tetragonal HoIrSi3 (I4mm) by r²SCAN + SOC (remark: The undoped crystal's own electrons and holes change the coefficient by 10 μV/K or more up to 10²¹ per cm³ at 300 K, up to 10²¹ at 600 K and up to 10²¹ at 900 K, and the second set's often at heavier doping and lower temperature too. Those values hang on the overlap, and on giving electrons and holes the same relaxation time. In the DFT code and without spin-orbit coupling, HSE06 gives these bands no gap) → intrinsic carrier concentration at 300 K 3.4e+21 cm⁻³, intrinsic carrier concentration at 600 K 3.5e+21 cm⁻³, intrinsic carrier concentration at 900 K 3.5e+21 cm⁻³
Cs2PtI6 (Fm-3m) by r²SCAN + SOC (remark: The undoped crystal's own electrons and holes change the coefficient by 10 μV/K or more up to 10¹⁹ per cm³ at 600 K and up to 10²⁰ at 900 K, and the second set's often at heavier doping and lower temperature too. Those values, of which some even have their sign reversed, hang on the gap, and on giving electrons and holes the same relaxation time. r2SCAN usually makes a gap too narrow. HSE06 gives these bands a gap of 1.04 eV) → intrinsic carrier concentration at 300 K 2e+15 cm⁻³, intrinsic carrier concentration at 600 K 8.7e+17 cm⁻³, intrinsic carrier concentration at 900 K 9.4e+18 cm⁻³
trigonal strontium digermanide by r²SCAN + SOC (remark: The undoped crystal's own electrons and holes change the coefficient by 10 μV/K or more up to 10²⁰ per cm³ at 300 K, up to 10²⁰ at 600 K and up to 10²⁰ at 900 K, and the second set's often at heavier doping and lower temperature too. Those values, of which some even have their sign reversed, hang on the overlap, and on giving electrons and holes the same relaxation time. r2SCAN can close a real gap. HSE06 gives these bands no gap) → intrinsic carrier concentration at 300 K 1.7e+20 cm⁻³, intrinsic carrier concentration at 600 K 2e+20 cm⁻³, intrinsic carrier concentration at 900 K 2.4e+20 cm⁻³
rhombohedral ZnGa4As4S (R3m) by HSE06 + SOC → intrinsic carrier concentration at 900 K 3.4e+15 cm⁻³